* BaTe3 [#113]: r²SCAN, without spin-orbit coupling, over all directions electron effective mass m* 0.55 m_0
* ZrSe2 [#164]: Boltzmann equation in r²SCAN+rVV10 off-diagonal fraction κOD/κL at 300 K (BTE, r2SCAN) 1.00 %, r2SCAN Boltzmann-transport lattice thermal conductivity anisotropy (highest/lowest direction) at 300 K 4.97, smallest principal value of the lattice thermal conductivity tensor at 300 K from the Boltzmann transport equation with r²SCAN 2.21 W/m-K, r2SCAN Boltzmann-equation mean phonon linewidth relative to frequency at 300 K 1.80 %, isotropically averaged lattice contribution to the thermal conductivity at 300 K (vdW-corrected r2SCAN) 8.06 W/m-K
* V3Te [#223]: DFT (r2SCAN) RMS Fermi velocity vF,rms 3.63 10⁵ m/s, ħω_p,a 3.80 eV, ħω_p,b 3.80 eV, plasma energy along the c direction 3.80 eV
* CuGdSb2 [#129]: DFT (r2SCAN) mass density 8.31 g/cm³, energy above the convex hull of competing phases -7 meV/atom, cohesive energy Ec 3.95 eV per atom, density of states at the Fermi level 0.31 per eV per atom
* Rh7Nd3Sb4 [#12]: DFT (r2SCAN) volume 19.8 A^3/atom
* HgK2GeTe4 (211) surface [#121]: DFT (r2SCAN) specific surface energy 0.25 J m⁻²
* MgKP [#129]: a thermal average over PBEsol's bands (fitted to HSE06's, with spin-orbit coupling) m*h,cond (HSE06 bands) 1.067 m_0
* Mg2Al2S5 [P-3m1]: hybrid DFT (HSE06) volume 20.9 A^3/atom
* CrMo2B2 [#127]: DFT (r2SCAN) elastic shear modulus 199 GPa, modulus of elasticity 482 GPa
* Tm2O2CN2 [#164]: DFT (r2SCAN) formation energy -2.48 eV per atom
* hexagonal GaPtMn (11-24) surface: DFT (r2SCAN) specific surface energy 1.37 J m⁻²
* MnTbSi [#129]: r²SCAN+DMFT at 600 K with a fixed double counting, paramagnetic, from the conductivity under 0.5 eV DMFT plasma energy from the partial conductivity sum rule with a cutoff of 0.5 eV 3.35 eV